Simulation summary

Task: estimate the RPA+rSE@PBEsol//r2SCAN+rVV10 result for RuCp2 adsorbed on α-cristobalite SiO2(101) with 4.9 single silanols per nm² (molecular adsorption, coverage 0.61 nm⁻²) (remark: not checked against measurements).
Answer: ΔE_ads (negative means binding) -0.74 eV